DFT results

PBEsol predicts that Mn2Co4GeSb [#166] (-2% biaxial strain in the (0001) plane) has a N(E) within ~0.2 eV of EF of 0.582 states/eV per atom, a spin polarisation near the Fermi level of -14.79 % and a maximum atom-resolved spin moment of 3.024 μ_B. r2SCAN gives LaHg2 [#191] (-2% biaxial strain in the (0001) plane) a N(E) within ~0.2 eV of EF of 0.743 states/eV per atom, an average Fermi velocity of 4.741 10⁵ m/s and an average in-plane normal stress (+ tensile, − compressive) of -2.459 GPa. PBE gives ZrTiGe2 [#38] a N(E) within ~0.2 eV of EF of 0.458 states/eV per atom. r2SCAN gives MnS [P63/mmc] (remark: doubtful) a N(E) within ~0.2 eV of EF of 0.051 states/eV per atom.